{"formula": "the reaction Rh(acac)(CO)2* → Rh(CO)2* + acac* on Rh(111) precovered with 6.4 CH3 per nm²", "case": "1.57 nm² cell, acac: acetylacetonate", "xc": "rev-vdW-DF2", "remark": "DFT didn't follow the whole path", "Rh-O separation at the saddle point for the dissociating bond [angstrom]": 2.80, "ν_imag of the transition state (magnitude, slab frozen) [cm^-1]": 76, "Bader charge on the adsorbate in the transition state (net) [e]": -0.78, "ZPVE correction to the forward barrier height [eV]": -0.04}